Formula & System & Functional & Mean Ga bond length in the bulk-like region of a domain [Å] & Average bond length of Ga at the domain wall [Å] & Mean bond length of Ga at the moving wall's transition state [Å] \\
\hline
180° domain boundary on (11-20) in wurtzite GaN & armchair IDB, ε11 = ε22 = +2% (3 = polar axis) & r2SCAN+rVV10 & 1.964 & 1.960 & 1.974 \\